Computed values

r2SCAN run on a-InGaZnO4 (cooling rate 270 K/ps), O atom (bonded to 2 In and 2 Zn; 3.89 Å from the defect) at an O vacancy holding two H (charge +2; as one H on metal and a hydroxyl; the missing O was bonded to 2 Ga and 1 Zn; nearest metals Ga at 1.8 Å, Zn at 1.9 Å, Ga at 2.4 Å, In at 2.8 Å and Zn at 3.6 Å) (remark: not checked against measurements; a learned potential made the glass; includes a lasting rearrangement of the glass; without the cell's charged background, about 0.2 eV higher per unit of positive charge; with the core hole its sign may differ) finished: initial-state O 1s binding-energy shift (relative to its element's mean in the defect-free film) = 0.15 eV, initial-state O 1s binding-energy shift (relative to the same atom without the defect) = 0.34 eV